Simulation summary

| Compound | System | Method | Remark | Isotropic hyperfine parameter a for ¹¹B [MHz] | b(¹¹B) (A∥ = a + 2b) [MHz] | e²qQ/h for ¹¹B [MHz] | Voronoi spin population of the atom [electrons] |
|---|---|---|---|---|---|---|---|
| hexagonal BN | H–Mg defect pair (H_{i}–Mg_{B}), at the measured lattice, charge -1, spin 1/2, about Cs symmetry, nucleus: B with 3 N at 1.48 to 1.51 Å, with the most spin | DD-PBE0 on HSE06 geometries | this charge is never the stable one | 78.0 | 26.2 | 0.97 | 0.406 |